First-principles data

Formula; Symmetry; Theory; Remark; Result
La2SbO2; I4/mmm; r²SCAN; -; states at Fermi level with spin-orbit coupling 0.17 per eV per atom
Sr₃Ge₂As₄; P2₁/c, monoclinic; r²SCAN+rVV10; -; "electron mass (at 18° from the normal to the bc plane) 0.40 m_e; electron mass (at 18° from c) 0.66 m_e; electron mass (along b) 4.4 m_e"
Cr₄MnCuS₈; F-43m, cubic; HSE06; -; calculated band gap 0.0 eV
Pu₂LaCs₃Te₆; C2/m, monoclinic; HSE06; -; calculated least direct gap 2.17 eV
ScTm₂Na₃O₆; C2/m, monoclinic; r²SCAN; 4f levels left out; "energy above hull 10 meV/atom; density 5.99 g/cm³"
CsRbHfCl6; P-31c; r²SCAN+rVV10; -; "electron mass (in the ab plane) 14 m_e; electron mass (along c) 15 m_e"
SnGa₃Ir₂Ca₂; Cm, monoclinic; r²SCAN; -; volume 20 Å³ per atom
Y3RuGe3; C2/m; r²SCAN; -; resistivity times mean free path along worst axis 39.1 ×10⁻¹⁶ Ω m²